According to optB88-vdW//rev-vdW-DF2, H2 on N(CH3)2/Mo(110) at a precoverage of 4.5 N(CH3)2/nm² (lateral cell area: 1.12 nm²) (remark: the same calculation in rev-vdW-DF2 missed its lab check on clean surfaces; it may split as it lands; it binds differently on the clean surface) has an adsorption energy relative to that on the clean surface (positive = destabilized) of 0.27 eV.
At the TASK on r2SCAN geometries level, ZnO (P63mc) with I on 6.25% of the O sites (2.6×10²¹ cm⁻³) (periodic array of neutral dopants, at the undoped r2SCAN lattice, no spin-orbit coupling) (remark: not checked against measurements) shows a ΔE on doping of the lowest split VBM level of -0.175 eV, a spectral weight of the lowest sublevel of the split valence band edge of 13 %, a ΔE on doping of the 2nd-lowest split VBM level of 0.119 eV and a VBM spectral weight (second split component from the bottom) of 65 %.
According to r2SCAN+rVV10, one Ir atom on free-standing monolayer InSe with one Se vacancy in the upper face (where it lands from above) (remark: this method missed its lab check) has an out-of-plane position relative to the sheet centre plane of 2.61 Å.
At the LAK + Landauer transport level, substitutional Mg on Ti sites at the (011) twin boundary in C54 TiSi2 (0.88 solute atoms per square nanometre, a-axis shortest, c-axis longest) (remark: the same calculation in r2SCAN missed its lab check on pure metals' clean boundaries; may not be converged) shows a change in specific resistance relative to the clean grain boundary of 0.323 fΩ m², a RA product of 1.14 fΩ m², a R̄ of 41.2 % and an area-normalised Landauer conductance, G/A of 0.3620 ×10¹⁵ S/m².
At the ωB97M-V/C-PCM//B3LYP-D4 with no outer waters and a literature proton hydration energy level, the reaction [Fe(C2HO4)(H2O)5]²⁺ ⇌ [Fe(C2O4)(H2O)4]⁺ + H2O + H⁺ in aqueous solution (ligand, in any protonation state: oxalate) (remark: the same calculation in ωB97M-V/SMD missed its lab check) shows an ionisation constant pKa at 25 °C of -13.9.
At the r2SCAN+rVV10 level, a gain peak (mostly the O-H stretch of weakly hydrogen-bonded OH bonded to Si) in the infrared difference spectrum (after less before, reacting groups only, field normal to the surface, 20 cm-1 line width) of the step O-H* + SiMe3Cl → O-SiMe2Cl* + CH4 on SiO2 (amorphous, surface OH: 4.1 nm⁻²) (A_cell = 1.5 nm²) (remark: not checked against measurements; one small patch, and a learned potential made the glass; the product may have lower forms) shows an infrared intensity per cell of a single line as high as the gain peak of 12 km/mol.
According to r²SCAN, a W self-interstitial in tetragonal pentatungsten trisilicide (W5Si3) (I4/mcm) (displacing one Si atom from its lattice site) has an Ω_rel (supercell size: 192 sites) of 22.8 Å^3 and a shortest defect–Si distance of 2.45 Å.
According to PBE0-D3(BJ)//ωB97X-D3(BJ), the gas-phase dissociative electron attachment e⁻ + SeH(OMe) → SeH + OCH3⁻ (remark: not checked against measurements) has a reaction threshold energy from thermochemistry at 0 K of 0.63 eV.